Calculated properties

1. TaNb3V4O20 (tantalum niobium vanadium oxide) (space group Pm), hole transport: HSE06+SOC S at carrier concentration 1e+18 cm⁻³ and T = 600 K 746 μV K⁻¹, S at carrier concentration 1e+19 cm⁻³ and T = 600 K 548 μV K⁻¹, S at carrier concentration 1e+20 cm⁻³ and T = 600 K 350 μV K⁻¹, S at carrier concentration 1e+21 cm⁻³ and T = 600 K 156 μV K⁻¹
2. AgNO2 (space group Imm2), holes: r2SCAN+SOC (remark: The undoped crystal's own electrons and holes change the coefficient by 10 μV/K or more up to 10¹⁸ per cm³ at 900 K, and the second set's often at heavier doping and lower temperature too. Those values hang on the gap, and on giving electrons and holes the same relaxation time. r2SCAN usually makes a gap too narrow. HSE06 gives these bands a gap of 2.65 eV) S at carrier concentration 1e+18 cm⁻³ and T = 600 K 755 μV K⁻¹, S at carrier concentration 1e+19 cm⁻³ and T = 600 K 556 μV K⁻¹, S at carrier concentration 1e+20 cm⁻³ and T = 600 K 360 μV K⁻¹, S at carrier concentration 1e+21 cm⁻³ and T = 600 K 181 μV K⁻¹
3. MgHg2CdTe4 (magnesium mercury cadmium telluride) (space group I-42m), hole transport: HSE06+SOC S at carrier concentration 1e+18 cm⁻³ and T = 600 K 560 μV K⁻¹, S at carrier concentration 1e+19 cm⁻³ and T = 600 K 364 μV K⁻¹, S at carrier concentration 1e+20 cm⁻³ and T = 600 K 178 μV K⁻¹, S at carrier concentration 1e+21 cm⁻³ and T = 600 K 62 μV K⁻¹
4. sillenite Bi12SiO20, hole transport: r2SCAN+SOC S at carrier concentration 1e+18 cm⁻³ and T = 600 K 724 μV K⁻¹, S at carrier concentration 1e+19 cm⁻³ and T = 600 K 526 μV K⁻¹, S at carrier concentration 1e+20 cm⁻³ and T = 600 K 329 μV K⁻¹, S at carrier concentration 1e+21 cm⁻³ and T = 600 K 145 μV K⁻¹
5. CoAsS (space group Pmn21), hole transport: r2SCAN+SOC (remark: The undoped crystal's own electrons and holes change the coefficient by 10 μV/K or more up to 10¹⁹ per cm³ at 300 K, up to 10²⁰ at 600 K and up to 10²⁰ at 900 K, and the second set's often at heavier doping and lower temperature too. Those values hang on the gap, and on giving electrons and holes the same relaxation time. r2SCAN usually makes a gap too narrow. HSE06 gives these bands a gap of 0.78 eV) S at carrier concentration 1e+18 cm⁻³ and T = 600 K 39 μV K⁻¹, S at carrier concentration 1e+19 cm⁻³ and T = 600 K 66 μV K⁻¹, S at carrier concentration 1e+20 cm⁻³ and T = 600 K 137 μV K⁻¹, S at carrier concentration 1e+21 cm⁻³ and T = 600 K 43 μV K⁻¹
6. Cu2ZnGeTe4 (space group I-42m), holes: HSE06+SOC S at carrier concentration 1e+18 cm⁻³ and T = 600 K -10 μV K⁻¹, S at carrier concentration 1e+19 cm⁻³ and T = 600 K 240 μV K⁻¹, S at carrier concentration 1e+20 cm⁻³ and T = 600 K 146 μV K⁻¹, S at carrier concentration 1e+21 cm⁻³ and T = 600 K 54 μV K⁻¹
7. ramsdellite-type TiO2, conduction-band electrons: HSE06+SOC S at carrier concentration 1e+18 cm⁻³ and T = 600 K -779 μV K⁻¹, S at carrier concentration 1e+19 cm⁻³ and T = 600 K -581 μV K⁻¹, S at carrier concentration 1e+20 cm⁻³ and T = 600 K -383 μV K⁻¹, S at carrier concentration 1e+21 cm⁻³ and T = 600 K -194 μV K⁻¹
8. Sr2BiSbO6 (space group C2/m), holes: r2SCAN+SOC S at carrier concentration 1e+18 cm⁻³ and T = 600 K 692 μV K⁻¹, S at carrier concentration 1e+19 cm⁻³ and T = 600 K 494 μV K⁻¹, S at carrier concentration 1e+20 cm⁻³ and T = 600 K 297 μV K⁻¹, S at carrier concentration 1e+21 cm⁻³ and T = 600 K 111 μV K⁻¹